At the RPBE//rev-vdW-DF2 level, the reaction CH3C(C)CHC* + O* → CH2C(C)CHC* + OH* on Ru(0001) shows a transition-state energy relative to the separately adsorbed reactants of 1.58 eV.
At the optB88-vdW//rev-vdW-DF2 level, the H2O* + Cl* → HCl* + OH* step on the (111) surface of Mo (remark: the same calculation in rev-vdW-DF2 missed its lab check; freeing the products takes more than this barrier; a lower minimum lies just before the saddle; only an estimate, as no saddle converged; a reactant or product has no intact minimum) shows a transition-state energy relative to the separately adsorbed reactants of 1.41 eV.